Simulation summary

| formula | symmetry | system | theory | remark | result |
|---|---|---|---|---|---|
| O9 Pb3 Ta1 Ti2 | P-3m1 | - | MS-B86bl | doubtful: it includes the strain energy of another functional's geometry | energy of formation -2.09 eV per atom |
| Sc2Te3 | R-3c | - | DFT-PBEsol | - | lowest optical phonon at the zone centre (negative if imaginary) 54.67 cm⁻¹ |
| Hg1 S2 Se3 Zn4 | R3m | -1.6% biaxial strain in the (10-10) plane | DFT-r2SCAN | - | volume 22.3 Å³ per atom |
| Cd2HgS2Te | Cm | at 2 GPa | DFT-HSE06 | - | longest distance from Hg to its first shell of neighbours 2.777 Å; change in volume -3.519 % |